formula & space group & theory & remark & result \\
\hline
MnFeO3 & R3c, no. 161 & TPSS & not the ground state & highest spin magnetic moment among all atomic sites 3.591 μB \\
Sn13Si3 & P3m1, no. 156 & MACE-MPA-0 (machine-learned potential) & - & polycrystalline shear modulus in the Voigt-Reuss-Hill approximation 13.51 GPa; modulus of elasticity (Hill average) 36.80 GPa; elastic constant C11 65.56 GPa; elastic constant C12 37.36 GPa; elastic constant C13 30.96 GPa; elastic constant C33 71.00 GPa \\